compound & space group & case & theory & result \\
\hline
hexagonal lanthanum(III) oxide & P-3m1 & palladium at an interstitial site & r2SCAN meta-GGA & net atomic charge of Pd from Bader analysis, defect charge state +4 1.25 e; net atomic charge of Pd from Bader analysis, defect charge state +3 0.98 e; net atomic charge of Pd from Bader analysis, defect charge state +2 0.74 e; net atomic charge of Pd from Bader analysis, defect charge state +1 0.45 e; net atomic charge of Pd from Bader analysis, defect charge state 0 -0.01 e \\
rutile titania & P4_2/mnm & palladium at an interstitial site & r2SCAN meta-GGA & net atomic charge of Pd from Bader analysis, defect charge state +4 1.41 e; net atomic charge of Pd from Bader analysis, defect charge state +3 1.18 e; net atomic charge of Pd from Bader analysis, defect charge state +2 0.89 e; net atomic charge of Pd from Bader analysis, defect charge state 0 0.35 e \\